r2SCAN+rVV10 run on 1T-Ta2CS2 in P-3m1 finished: volume = 16.0 Å³ per atom